DFT results

At the r²SCAN+rVV10 shifted to the HSE06 gap level, Sr$_3$GaP$_3$ [Pnma, orthorhombic] shows a calculated onset above band gap of 0.34 eV, an onset of direct absorption at 10 per μm of 2.68 eV, a direct absorption at 589 nm of 5.5 per μm and an efficiency of an ideal solar cell 0.5 μm thick by direct absorption of 24.4 %. At the r²SCAN+rVV10 shifted to the HSE06 gap level, Rb$_3$AcNp$_2$S$_6$ [C2/m, monoclinic] shows a calculated onset above band gap of 0.26 eV, an onset of direct absorption at 10 per μm of 2.40 eV, a direct absorption at 589 nm of 5.9 per μm and an efficiency of an ideal solar cell 0.5 μm thick by direct absorption of 19.6 %.